1. radium lutetium oxide Ra3Lu4O9 (space group R-3, #148), (10-17) surface: r2SCAN surface energy 1.08 J/m²
2. intermetallic Nb3Pd (space group Pm-3n, #223), (100) surface: r2SCAN surface energy 2.46 J/m²
3. niobium nickel silicide Nb4Ni4Si7 (space group I4/mmm, #139), (301) surface, without spin polarization: r2SCAN surface energy 2.08 J/m²
4. samarium iron germanide SmFe2Ge2 (space group I4/mmm, #139), (105) surface: r2SCAN surface energy 1.42 J/m²
5. hafnium titanium nitride HfTi3N (space group Pmn2_1, #31), (010) surface: r2SCAN surface energy 2.04 J/m²
6. intermetallic Sr4Pd5Zn3 (space group Pm, #6), (101) surface: r2SCAN surface energy 0.62 J/m²
7. AsInTeZn (space group R3m, #160), (11-20) surface: r2SCAN+rVV10 surface energy 0.58 J/m²
8. Ag2CdSnTe4 (space group I-4), (101) surface: r2SCAN surface energy 0.26 J/m²
9. kullerudite (nickel diselenide), (101) surface, without spin polarization: PBEsol surface energy 0.45 J/m²
10. hafnium copper silicide HfCuSi (space group Pnma, #62), (001) surface: r2SCAN surface energy 2.07 J/m²
11. strontium silver tantalum oxide Sr2AgTaO6 (space group P2_1/m, #11), (12-1) surface: r2SCAN surface energy 0.92 J/m²
12. pyrochlore calcium pyrotantalate, (331) surface: r2SCAN (remark: may be polar) surface energy 1.58 J/m²
13. beta-Y2Si2O7 (space group C2/m), (20-1) surface: r2SCAN surface energy 1.24 J/m²
14. Cs2GeTe4 (space group Pnma, #62), (110) surface: r2SCAN surface energy 0.23 J/m²
15. bismuth oxyselenide (Bi2O2Se) (space group I4/mmm, #139), (103) surface: r2SCAN+rVV10 surface energy 0.68 J/m²
16. CuSiAsS (space group R3m), (11-20) surface: r2SCAN+rVV10 surface energy 0.79 J/m²